First-principles data

| Compound | Space group | Theory | Remark | Alloy formation enthalpy from the Fd-3m parent compounds ZnTa2N4 and ZnNb2N4 [meV/atom] |
|---|---|---|---|---|
| Zn2TaNb3N8 | R-3m | HSE06 | doubtful: it includes the strain energy of another functional's geometry | -0.523 |
| ZnTaNbN4 | Imma | LDA | doubtful: it includes the strain energy of another functional's geometry | 0.638 |